Simulation summary

Task: estimate the r2SCAN+rVV10 result for TiBr4 adsorbed on H-passivated Si(100)-2×1 with each dimer atom bonded to one H (1.18 nm² cell).
Answer: shortest adsorbate–surface Ti–H distance (Ti of the adsorbate, H of the surface) 2.98 angstrom